Simulation summary

1. H at an interstitial site in a-InGaZnO4, structure 4, 168 atoms per cell, EF = EC, μ = ½E(H2): HSE06 (relaxed in HSE06) (remark: a learned potential made the glass; not checked against measurements; includes a lasting rearrangement of the glass) E_form at the most stable site (OH beside 2 trapped e⁻, q = -1) 0.05 eV